Simulation summary

At the PBE level, AlTaO4 (Cmc21) (remark: doubtful: it includes the strain energy of another functional's geometry) shows a ΔEf of -2.7 eV per atom.